DFT results

crystal & space group & system & functional & avg. 1NN radial relaxation around the defect (+ outward, − inward) [Å] & maximum host-atom displacement Δr$_{max}$ [Å] \\
\hline
MgYHgTl & F-43m & neutral Tl-on-Y antisite, 32-atom cell & r2SCAN meta-GGA & 0.012 & 0.042 \\